| Crystal | Space group | Case | Functional | Result |
|---|---|---|---|---|
| ordered Mg$_{0.4}$Zn$_{0.6}$Se(100) surface | I$\bar{4}$m2, No. 119 | slab thickness = 8.1 Å | r2SCAN+D3(BJ)-ATM | E$_{vac}$ − E$_{CBM}$ 3.54 eV |
| MgPt$_{2}$Ni | P4/mmm, No. 123 | point defect V$_{\mathrm{Mg}}^{0}$, supercell size: 32 atoms | DFT (r2SCAN) | mean outward relaxation of the nearest neighbours around the defect -0.057 Å; maximum atomic displacement in the host lattice 0.058 Å |